## pristine rhodium (111) substrate, Si atom (in C6H14NSi; bonded to N, and to 3 Rh of the surface) of reacted SiH3(NiPr2) (split into C6H14NSi (on Rh) and 3 × H (on Rh)), coverage 1.01 × 10¹⁴ cm⁻²
PBEsol ΔSCF on r²SCAN+rVV10 geometries results
remark: not checked against measurements; other products may be lower
core-level Si 2p3/2 binding-energy shift (relative to Si bonded to 3 H and N in gaseous SiH3(NiPr2), after adding the adsorbate-free surface's work function): -1.65 eV